Computed values

With PBEsol, we obtain for Au2Bi [Fd-3m] a lattice constant a of 7.942 Å, a density of 15.99 g/cm³, a mean distance to the nearest neighbour of 2.970 Å, a shortest distance from Au to its first shell of neighbours of 2.808 Å and a longest distance from Au to its first shell of neighbours of 2.808 Å. Measurements on it find a = 7.98 Å (maldonite) and a density of 15.5 g/cm³ (maldonite).